Task: estimate the r2SCAN meta-GGA result for Co2TiGa (P4/mmm).
Answer: resistivity times mean free path along worst axis 19.4 ×10⁻¹⁶ Ω m² and spin polarisation of current 97 %

Q: What does r²SCAN+rVV10 give for Sr2LaIr (Amm2)?
A: The absorption of a small sphere in water (400 to 700 nm) is 26 μm²/μm³ and the absorption of a small sphere in water (700 to 1350 nm) is 7.4 μm²/μm³.

Q: What does r2SCAN meta-GGA give for Ca8NiZn2 (No. 12)?
A: The elastic constant (C44) is 13.7 GPa, the elastic constant (C55) is 10.1 GPa, the elastic constant (C66) is 20.1 GPa, the elastic constant (C15) is 3.8 GPa, the elastic constant (C25) is -2.6 GPa and the elastic constant (C35) is 2.0 GPa.

Q: What does HSE06 hybrid DFT give for NaMg(SO4)F (No. 15)?
A: The calculated least direct gap is 7.88 eV and the calculated band gap with spin-orbit coupling is 7.88 eV.

Q: What does r2SCAN meta-GGA give for W3Mo2Cr (No. 65)?
A: The site moments (Cr) is 0.28 μB.

Q: What does r2SCAN meta-GGA give for HfTi2ZnN (No. 123)?
A: The magnetic moment is 0.18 μB per atom.

Task: estimate the r2SCAN meta-GGA result for SrNiAs (P63/mmc).
Answer: plasma frequency 4.16 eV, rms Fermi velocity 4.59 ×10⁵ m/s, resistivity times mean free path 15.3 ×10⁻¹⁶ Ω m², lowest plasma frequency 0.96 eV, highest plasma frequency 5.05 eV and resistivity times mean free path along best axis 10.6 ×10⁻¹⁶ Ω m²

Q: What does r2SCAN meta-GGA give for Cs2NaNbF6 (No. 225)?
A: The magnetic moment is 0.00 μB per atom.

Q: What does r2SCAN meta-GGA give for Sr4IrSn8 (No. 25)?
A: The electrons per atom (filled shells, Ir 5d) is 8.3, the band centre from the Fermi level (filled shells, Ir 5d) is -2.80 eV, the electrons per atom (filled shells, Sn 5s) is 1.6, the band centre from the Fermi level (filled shells, Sn 5s) is -7.15 eV, the electrons per atom (filled shells, Sn 5p) is 2.9 and the band centre from the Fermi level (filled shells, Sn 5p) is -2.50 eV.

Q: What does r²SCAN with spin–orbit coupling give for Ba3MgRe2N6 (No. 164)?
A: The valence spin splitting is 0.00 meV, the valence spin splitting coefficient α is 0.00 eV Å, the conduction spin splitting is 0.00 meV and the conduction spin splitting coefficient α is 0.00 eV Å.

Task: estimate the r²SCAN+rVV10 result for C15H9NO6 (No. 2).
Answer: mean Bader charge (C) 0.23 e, mean Bader charge (H) 0.23 e, mean Bader charge (O) -0.98 e and mean Bader charge (N) 0.29 e

Q: What does r2SCAN meta-GGA give for Sc4AlC2Sb (No. 187)?
A: The wavelength (dip in reflectance) is 410 nm and the reflectance (dip in reflectance) is 35 %.